First-principles data

At the LDA level, Sc2BC2 (#139) (biaxially strained by +1.5% in the (001) plane) shows an electronic density of states near the Fermi level (within about 0.2 eV) of 0.373 states/eV per atom, an elastic strain energy of 6.209 meV/atom and a mean in-plane stress (negative in compression) of 5.655 GPa.
According to r2SCAN, TiGeO4 (#115) (with the lattice vectors of HfGeO4) has an average nearest-neighbour interatomic distance of 1.886 Å and a mean distance d_avg of the 4 nearest atoms from the Ti site of 1.887 Å.
According to SCAN+rVV10, C4H6O (#15) has a formation energy per atom of -0.22 eV/atom.
According to PET-MAD-S 1.6+D3(BJ) (machine-learned potential), C26H10F4S4 (#14) (0.5 GPa) has a lowest Γ-point phonon frequency excluding acoustic modes (imaginary reported as negative) of 18.62 cm^-1.
According to N12-SX, BaMg2LaCu (#123) has an electronic density of states near the Fermi level (within about 0.2 eV) of 0.543 states/eV per atom.
At the HSE06 level, Cu3InSb2 (#63) shows a theoretical energy band gap of 0.00 eV.
According to LDA, TiPt2Se6 (#12) has a theoretical energy band gap of 0.00 eV.
At the optB86b-vdW level, C2H3InClN (P21/m) (at 0.5 GPa) shows a hole effective mass (harmonic mean over directions) of 0.114 m₀.
According to MACE-MPA-0 (machine-learned potential), Ba3EuTi4O10 (#139) has a formation energy per atom of -2.96 eV/atom.
According to evGW0@r2SCAN, Ag2InF5 (#63) (biaxially strained by +0.5% in the (010) plane) has a theoretical energy band gap of 4.28 eV.
According to HSE06, Ag2B2SSe3 (#1) (42% unlike-species pairs, P1 ordering) has a theoretical energy band gap of 2.67 eV.
According to WC, Na3LuCl6 (#148) has a volume per atom of 26.3 Å³/atom.
At the WC level, Ag3SbO4 (#15) (remark: doubtful: it includes the strain energy of another functional's geometry) shows a formation energy per atom of -0.48 eV/atom.
According to LDA, Mn2Ir4GaAl (P4/mmm) has a formation energy per atom of -0.34 eV/atom.
At the RPA@r2SCAN level, SrBa2As2 (#164) shows a formation energy per atom of -1.23 eV/atom.
According to r2SCAN, chromium(II) sulfide (#194) (remark: not the ground state; doubtful) has a mean magnitude of the group velocity on the Fermi surface of 2.822 10⁵ m/s.